First-principles data

TiPtS2Se2 in P-3m1, #164, Ga atom occupying a Pt lattice site (Ga_Pt), 1 in 4 | rev-vdW-DF2 | DOS within ~0.4 eV of EF 0.298 states/eV per atom
SnC in P63mc, #186, N atom occupying a C lattice site (N_C) (site 2 of 3), 1 in 24 | r2SCAN+D3(BJ) (remark: doubtful: the moment doesn't fit the electron count, so bands are partly filled on this k-mesh) | net spin magnetic moment per cell 0.554 μB | maximum site-projected spin moment 0.073 μB
TiCd(100) slab in P4/nmm, #129, 7.2 Å film | r2SCAN | work function φ 3.7 eV
Zr2Sc2InGa in P-6m2 | LDA (remark: doubtful) | DOS within ~0.4 eV of EF 1.320 states/eV per atom
Ru2Al3(001) slab in I4/mmm, #139, 21.5 Å film | PBE | calculated energy gap 0.0 eV
ScAlO3(11-20) slab in R3c, #161, 5.0 Å film | MACE-MPA-0 (machine-learned potential) | surface formation energy 1.3 J m-2
ordered Sn0.25Si1.25Ge0.5C in P1, #1, neutral C vacancy (V_C) (site 2 of 4), 24-atom cell | LDA | DOS within ~0.4 eV of EF 0.172 states/eV per atom
Cs6AuCuO2 in P-6m2, #187, neutral Cs vacancy (V_Cs) (site 2 of 2), 30-atom cell, from the pure elements | PBEsol | energy of formation 2.3 eV